Computed values

| compound | space group | system | theory | remark | result | experiment |
|---|---|---|---|---|---|---|
| CH3N3O2Se | P-1, no. 2 | - | HSE06+D3 | - | unit cell dimension a 5.810 Å; lattice constant b 6.058 Å; c-axis lattice parameter 7.850 Å; volumetric mass density 2.308 g/cm³; mean NN distance 1.267 Å; distance from carbon to the closest atom in its first coordination shell 1.087 Å | - |
| TcPdO4 | P21/c, no. 14 | (001) plane strained biaxially by -1.5% | r2SCAN meta-GGA | - | unit cell dimension a 5.481 Å; lattice constant b 4.477 Å; c-axis lattice parameter 5.662 Å; volumetric mass density 6.928 g/cm³; mean NN distance 1.911 Å; distance from oxygen to the closest atom in its first coordination shell 1.874 Å | - |
| Ge2N2O | Imm2, no. 44 | (100) plane strained biaxially by +2% | GGA-PBEsol | - | unit cell dimension a 3.062 Å; lattice constant b 9.416 Å; c-axis lattice parameter 4.976 Å; volumetric mass density 4.381 g/cm³; mean NN distance 1.797 Å; distance from oxygen to the closest atom in its first coordination shell 1.773 Å | - |
| LaFeSi3 | I4mm, no. 107 | -1.5% uniaxial deformation along [110] | r2SCAN meta-GGA | - | unit cell dimension a 4.139 Å; c-axis lattice parameter 9.801 Å; volumetric mass density 5.519 g/cm³; mean NN distance 2.412 Å; distance from iron to the closest atom in its first coordination shell 2.256 Å; longest Fe bond length in the first coordination shell 2.280 Å | - |
| UNi2B2C | I4/mmm | - | GGA-PBEsol | - | unit cell dimension a 3.446 Å; c-axis lattice parameter 10.46 Å; volumetric mass density 10.40 g/cm³; mean NN distance 1.843 Å; distance from nickel to the closest atom in its first coordination shell 2.048 Å; longest Ni bond length in the first coordination shell 2.048 Å | - |
| Ti3VSe3Te5 | P3m1, no. 156 | - | r²SCAN+rVV10 | - | unit cell dimension a 3.626 Å; c-axis lattice parameter 26.98 Å; volumetric mass density 5.782 g/cm³; mean NN distance 2.663 Å | - |
| TiPdAu | I4mm, no. 107 | - | r2SCAN meta-GGA | - | unit cell dimension a 3.357 Å; c-axis lattice parameter 8.522 Å; volumetric mass density 12.15 g/cm³; mean NN distance 2.723 Å; distance from palladium to the closest atom in its first coordination shell 2.713 Å; longest Pd bond length in the first coordination shell 2.947 Å | - |
| Mn2Ir3Zn | P4/mmm, no. 123 | - | GGA-PBEsol | not the ground state | unit cell dimension a 2.664 Å; c-axis lattice parameter 10.84 Å; volumetric mass density 16.24 g/cm³; mean NN distance 2.555 Å | - |
| CdI2-type HfTe2 | - | -0.8% uniaxial deformation along [11-20] | r²SCAN+D3(BJ) | - | unit cell dimension a 3.963 Å; c-axis lattice parameter 6.769 Å; volumetric mass density 7.858 g/cm³; mean NN distance 2.873 Å; distance from tellurium to the closest atom in its first coordination shell 2.873 Å; longest Te bond length in the first coordination shell 2.879 Å | unstrained HfTe2 (octahedral, P-3m1): a = 3.949, c = 6.651 Å (metal-rich sample) |
| NbFe2Pd8 | C2/m, no. 12 | - | GGA-PBEsol | - | unit cell dimension a 13.81 Å; lattice constant b 3.884 Å; c-axis lattice parameter 6.109 Å; volumetric mass density 11.15 g/cm³; mean NN distance 2.656 Å; β angle of the conventional unit cell 106.3 deg | - |
| TaW4MoN6 | P-6m2 | - | r2SCAN meta-GGA | - | unit cell dimension a 2.878 Å; c-axis lattice parameter 17.30 Å; volumetric mass density 14.68 g/cm³; mean NN distance 2.182 Å; distance from tantalum to the closest atom in its first coordination shell 2.215 Å; longest Ta bond length in the first coordination shell 2.215 Å | - |
| TiCoNiZn | F-43m, no. 216 | - | r2SCAN meta-GGA | - | unit cell dimension a 5.780 Å; volumetric mass density 7.941 g/cm³; mean NN distance 2.503 Å | - |